Simulation summary

formula, space group, system, method, remark, result
La31Sb, Pm-3m, -, r2SCAN meta-GGA, -, net moment 0.00 μB per atom
In2Cu2SeS3, C2, -, r2SCAN meta-GGA, -, volume 22.0 Å³ per atom
LaBa3O4, C2/m, (100) face, r2SCAN meta-GGA, -, surface energy 0.38 J/m²
TaIn3O7, C222_1, spin-unpolarized, r2SCAN meta-GGA, -, volume 12.5 Å³ per atom
Sb2Te2S, R-3m, -, r2SCAN+rVV10, -, shear modulus 20 GPa; Young's modulus 49 GPa
SnFeMn2, Imm2, -, r2SCAN meta-GGA, -, volume 15.3 Å³ per atom
Cd8HgMg7Te4Se12, P1, (131) face, r2SCAN meta-GGA, -, surface energy 0.39 J/m²
FeNb3S6, P6322, -, r2SCAN meta-GGA, -, net moment 0.00 μB per atom
tristrontium silicate, I4/mcm, -, HSE06 hybrid DFT, -, computed least direct gap 5.59 eV
Zr2TiN2, C2/m, (010) surface, r2SCAN+rVV10, -, surface energy 1.94 J/m²
SnGaMg5, C2/m, -, r2SCAN meta-GGA, -, energy of formation -0.15 eV per atom
Ga2Cr, P4/mmm, (001) face, r2SCAN meta-GGA, -, surface energy 1.34 J/m²
GaV2N, P6_3/mmc, neutral missing gallium atom, r2SCAN meta-GGA, -, change of the net moment by a vacancy 0.03 μB
TiZr3N4, Pm-3m, -, r2SCAN meta-GGA, -, shear modulus 166 GPa; Young's modulus 410 GPa
CuRh48W15, Fmm2, -, r2SCAN meta-GGA, -, volume 14.0 Å³ per atom
NdIO5, C2/c, -, HSE06 hybrid DFT, 4f levels left out, computed least direct gap 3.37 eV; computed band gap with spin-orbit coupling 3.15 eV
HfZnO3, R-3c, -, PBE0, -, computed least direct gap 5.97 eV; density 8.18 g/cm³; energy above competing phases 80 meV/atom
GaNi2Mg3, Fd-3m, (110) face, r2SCAN meta-GGA, "on the Mg2Ni side of (110), next to Ni", barrier to splitting adsorbed H2 in r2SCAN 0.17 eV
Rh3Ni, I4/mmm, (213) face, r2SCAN meta-GGA, -, surface energy 2.43 J/m²
MgNi6Si4, R-3m, -, r2SCAN meta-GGA, -, volume 11.7 Å³ per atom
Lu3In, P63/mmc, -, r2SCAN meta-GGA, -, density 10.07 g/cm³; energy above competing phases 11 meV/atom; cohesive energy 4.15 eV/atom; states at Fermi level 0.89 per eV per atom
Nb3WMo6, P21/m, (111) surface, r2SCAN meta-GGA, -, surface energy 3.22 J/m²
PtCaSi3, I4mm, -, r2SCAN meta-GGA, -, density 6.04 g/cm³; energy above competing phases 14 meV/atom; cohesive energy 5.03 eV/atom; states at Fermi level 0.27 per eV per atom
SrCa2Cu2, Cmc21, -, r2SCAN meta-GGA, -, shear modulus 13 GPa; Young's modulus 33 GPa